Simulation summary

formula & space group & method & average volume per atom [Å³ per atom] \\
\hline
RaMnO2Br & Cmcm & r²SCAN+U & 24 \\
MgNi3In2 & Cmmm & r2SCAN & 15 \\